DFT results

With DFT (r2SCAN), we obtain for an In atom (bonded to 5 O; to 6 O without the defect; 2.50 Å from the defect) at an O vacancy holding one H (charge +1; as H on metal; the missing O was bonded to 1 In and 2 Ga; nearest metals Ga at 1.6 Å, Ga at 2.0 Å, In at 2.5 Å, Ga at 3.3 Å and Ga at 3.6 Å) in a-In-Ga-O (cation ratio In:Ga = 1:5) (remark: such values missed their lab check, which had only other elements; a learned potential made the glass; the sign means little, as η is near 1) a quadrupole coupling C_Q of ¹¹⁵In of -285 MHz and a field-gradient asymmetry η of 0.98.

With rev-vdW-DF2, we obtain for an ordered monolayer of the amine C8H19N (R-NH2 → RNH2*, R = octyl) on bare WC(0001), ending in W (3.9 molecules/nm², 2 per cell) (remark: not checked against measurements) a reaction energy per molecule (from the uncoated surface and the gas, negative if favourable) of -1.75 eV, a reaction energy per area (from the uncoated surface and the gas, negative if favourable) of -6.8 eV/nm² and a work function of the uncoated surface of 5.13 eV.

Calculations on Pd₂In (space group Pnma, No. 62) with DFT (r2SCAN) yield a lattice constant a of 5.6613 Å, a lattice constant b of 4.2276 Å and a lattice constant c of 8.2858 Å.

Calculations on the reaction O-H* + Al(OMe)3 → O-Al(OMe)2* + MeOH (first ligand exchange) on α-cristobalite SiO₂(101) surface with 4.9 single silanol groups/nm² (1.63 nm² supercell) with r²SCAN+rVV10 (remark: this method missed its lab check on barriers) yield an activation barrier (from the adsorbed state) of 0.25 eV, a transition-state energy (relative to the separated reactants) of -1.72 eV, a reverse barrier (from the adsorbed products) of 1.03 eV and an overall barrier (largest rise from any state to a later one, desorption included) of 1.17 eV.